DFT results

ZnRh6Fe5 (space group Immm) was studied in r2SCAN, where its volume dependence of the magnetic moment, ∂ln m/∂ln V equals 0.27 and its B equals 212 GPa.
SrLaAs2O8 (space group I-4) was studied in r2SCAN, where its volume per atom equals 13.6 Å³/atom.
PtRhFe6 (space group P4/mmm) was studied in r2SCAN, where its optical absorption per unit volume of a small spherical particle in water between 400 and 700 nm equals 15 μm²/μm³ and its optical absorption per unit volume of a small spherical particle in water between 700 and 1350 nm equals 5.1 μm²/μm³.
Within r2SCAN+rVV10, BiLa2As3 (space group Imm2) is found to have a calculated minimum direct band gap of 0.30 eV and a calculated band gap including spin-orbit coupling of 0.00 eV.
Zn2Au2AgSc (space group P-3m1) was studied in r2SCAN, where its unscreened plasma energy of the conduction electrons equals 5.86 eV, its smallest principal value of unscreened ħω_p equals 5.36 eV, its lowest plasmon frequency equals 10.92 eV, its negative of the ratio of the real to the imaginary part of the permittivity at 633 nm equals 0.79, its fraction of incident sunlight absorbed by an opaque specimen equals 31 % and its luminous transmittance T_lum for a 10 nm thin film equals 33 %.
Within r2SCAN, Al9Ir2Ca (space group P6/mmm) is found to have an absorptive part of the interband relative permittivity at 0.5 eV of 6.9, an absorptive part of the interband relative permittivity at 0.75 eV of 12, an absorptive part of the interband relative permittivity at 1 eV of 18, an absorptive part of the interband relative permittivity at 1.25 eV of 17, an absorptive part of the interband relative permittivity at 1.5 eV of 19 and an absorptive part of the interband relative permittivity at 2 eV of 28.
Within r2SCAN, In5Ir2Y4 (space group P2/m) is found to have a partial DOS of Y 4d states at E_F per eV and Y atom of 0.64, a partial DOS of Ir 5d states at E_F per eV and Ir atom of 0.35, a partial DOS of In 5s states at E_F per eV and In atom of 0.051 and a partial DOS of In 5p states at E_F per eV and In atom of 0.49.
Within r2SCAN, Al2Cu2PdIrZr2 (space group P-4m2) is found to have a CIELAB lightness L* of 73, an a* of -7, a colour coordinate b* of 1 and a CIE 1976 a,b chroma of 7.